Computed values

compound	space group	system	method	volume per atom [Å^3/atom]
Sr2CaGa2P4	P1	+0.5% uniaxial strain along [100]	PET-MAD-S 1.6 (machine-learned potential)	24.1
Co1 Cu3 Ni4	P4/mmm, no. 123	-	EAM (force field)	11.3